When the (100) surface of CoSbSe in P213 is calculated with r²SCAN (remark: on (100), next to Co), the final-state energy for H2 dissociation onto adjacent sites (r2SCAN) is 0.11 eV.